The reaction O-H* + HfCl4 → O-HfCl3* + HCl at a full inhibitor layer of CF3COOH (bound by CF3COOH + OH* → C2O2F3* + H2O; 3.4 per nm²), less one molecule per cell, on a-SiO2 (4.1 OH/nm²) (1.45 nm² cell) was studied in r²SCAN+rVV10 (remark: not checked against measurements; one patch of a glass that a learned potential made; the slab has a lower form), where its transition-state energy relative to the separated reactants equals -0.36 eV, its activation barrier from the adsorbed state equals 0.59 eV, its ΔE‡ shift of the TS level by the inhibitor (inhibited − uninhibited, best site on each) equals 0.37 eV, its ΔE_r for forming the adsorbed products from the non-interacting reactants equals -0.48 eV and its E(separated products) − E(separated reactants) equals -0.43 eV.